a single CuInP₂S₆-type layer of CuInP₂S₆ (at -4% biaxial strain, uniform polarization reversal at fixed lattice, at the transition state) was studied in r2SCAN+rVV10 (remark: not checked against measurements), where its Cu-S distance (Cu with 6 neighbors) equals 2.52 Å and its In-S distance (In with 6 neighbors) equals 2.61 Å.
Within ωB97X-D3(BJ), gaseous CuS⁻ (singlet, anion of: copper monosulfide) is found to have a Cu-S internuclear distance of 2.051 angstrom.